Calculated properties

HSE06 run on Hf3ZrSe7Te (P3m1) finished: computed VBM–CBM gap = 0.00 eV
sX-LDA run on MgGeZnSe3 (P3m1) finished: computed VBM–CBM gap = 0.38 eV